Calculations on Mo<sub>3</sub>WC<sub>4</sub> [Imm2, #44] with PBEsol yield an energy of formation of -0.23 eV/atom.